First-principles data

We ran HSE06 ΔSCF on r2SCAN+rVV10 geometries on a C atom (in CH3; bonded to 3 H, and to Si of the surface) of reacted AlMe3 (split into C2H6Al (on Si) and CH3 (on Si)) on clean silicon (111) surface with its 2×2 adatom–rest-atom reconstruction (surface coverage 0.65 nm⁻²) (remark: not checked against measurements; the real surface's full reconstruction is left out; other products may be lower) and found that its ΔBE(C 1s) vs. C bonded to 3 H and Al in AlMe3(g) is -0.96 eV.